CuHg₂BS₄ [I4̄] was studied in DFT-r2SCAN, where its clamped-ion permittivity ε∞ computed with the r2SCAN functional equals 10.07. ordered In₀.₅Ga₀.₅P [P4̄2c] was studied in DFT-r2SCAN, where its clamped-ion permittivity ε∞ computed with the r2SCAN functional equals 9.63. M'-type YTaO₄ was studied in DFT-r2SCAN, where its clamped-ion permittivity ε∞ computed with the r2SCAN functional equals 4.30. Within DFT-r2SCAN, TiSn4Ge3O12 [P-1] is found to have a clamped-ion permittivity ε∞ computed with the r2SCAN functional of 4.40. AcHO [P4/nmm] was studied in DFT-r2SCAN, where its clamped-ion permittivity ε∞ computed with the r2SCAN functional equals 4.12. Within DFT-r2SCAN, ZB GaAs is found to have a clamped-ion permittivity ε∞ computed with the r2SCAN functional of 11.67. In the lab, it shows an electronic permittivity of 10.9 (300 K). Within DFT-r2SCAN, Ba₇I₂F₁₂ [I4/mmm] is found to have a clamped-ion permittivity ε∞ computed with the r2SCAN functional of 2.65. Within DFT-r2SCAN, Ge₃MoTe₃O₂F₁₆ [C2] is found to have a clamped-ion permittivity ε∞ computed with the r2SCAN functional of 3.11.